Calculated properties

Crystal  Symmetry  Case  Theory  Remark  Result
Ga₃AlN₃As  P3m1  +3.6% shear strain between [1-100] and [11-20]  LDA  doubtful  elastic strain energy 4.666 meV atom⁻¹
ceria (ceric oxide)  Fm3̄m  -4.5% biaxial strain in the (110) plane, other dimensions held  r2SCAN  -  elastic strain energy 83.25 meV atom⁻¹; average in-plane stress (tensile positive) -24.66 GPa
KBiO2  C2/c  +3% biaxial strain in the (010) plane  PBEsol  -  elastic strain energy 9.908 meV atom⁻¹; average in-plane stress (tensile positive) 2.752 GPa
GaAlN₂  P4/mmm  -3% uniaxial strain along [100]  N12  -  elastic strain energy 13.08 meV atom⁻¹; uniaxial stress (+ tensile, − compressive) -16.53 GPa